{"formula": "Sm₂CuFeO₆", "sg": "P2₁/c, #14", "xc": "r2SCAN+U", "mean atomic volume [A^3/atom]": 11}
{"formula": "melilite-type K₂CoV₂O₇", "xc": "r2SCAN+U", "mean atomic volume [A^3/atom]": 17}
{"formula": "Li₂WN₂", "sg": "R3m, #160", "xc": "r2SCAN", "mean atomic volume [A^3/atom]": 12}
{"formula": "ordered GaAs₀.₂₅P₀.₇₅", "sg": "P4̄3m, #215", "xc": "r2SCAN", "mean atomic volume [A^3/atom]": 21}